## Ba2Sr2Ag (P4/mmm)
DFT-LDA results
volume: 47.6 Å³/atom

## LuZnAl (Imma), on the lattice of LaZnAl
r2SCAN meta-GGA results
mean distance to the nearest neighbour: 2.990 Å
mean distance from the Lu site to its 16 nearest neighbours: 3.365 Å

## V<sub>3</sub>Mo<sub>5</sub> (No. 123), (001)-plane biaxial strain: -1%
r2SCAN meta-GGA results
strain normal to the (001) plane: 0.714 %

## Sr2LaAl9 (R-3m)
PET-OMat-S (machine-learned potential) results
volume: 21.8 Å³/atom

## ordered Sn<sub>0.5</sub>Ge<sub>1.5</sub>C (No. 156), (0001)-plane biaxial strain: -1.6%
PET-OMAD-S (machine-learned potential) results
lowest optical phonon at the zone centre (negative if imaginary): 81.97 cm⁻¹

## CsKAg2ZrS4 (P2), +1.2% biaxial strain in the (010) plane
DD-RSH-CAM results
theoretical band gap: 3.78 eV

## Nb2Co (I4/mcm), +3% biaxial strain in the (110) plane
r2SCAN meta-GGA results
density of states within about 0.2 eV of the Fermi level: 0.839 states/eV per atom
energy relative to the unstrained cell: 17.45 meV/atom
mean in-plane stress, positive in tension: 5.879 GPa

## ordered Ge<sub>0.25</sub>Si<sub>0.75</sub> (No. 25)
PET-MAD-S 1.6 (machine-learned potential) results
volume: 20.8 Å³/atom